Simulation summary

NbPd$_2$P$_2$ (P$\bar{3}$m1) | DFT-PBEsol | elastic constant C$_{33}$: 231.1 GPa | elastic constant C$_{44}$: 60.18 GPa | Drude plasma energy ħω_p averaged over directions: 4.953 eV | free-carrier plasma energy in the ab plane: 4.652 eV | intraband plasma frequency ω$_p$ (E ∥ c): 5.505 eV | orientationally averaged ρλ figure of merit: 11.27 10⁻¹⁶ Ω m²
Sr$_2$ZnCuAs$_2$ (P$\bar{6}$m2) | DFT-PBEsol | elastic constant C$_{33}$: 76.51 GPa | elastic constant C$_{44}$: 32.80 GPa | Drude plasma energy ħω_p averaged over directions: 2.996 eV | free-carrier plasma energy in the ab plane: 3.588 eV | intraband plasma frequency ω$_p$ (E ∥ c): 1.081 eV | orientationally averaged ρλ figure of merit: 22.81 10⁻¹⁶ Ω m²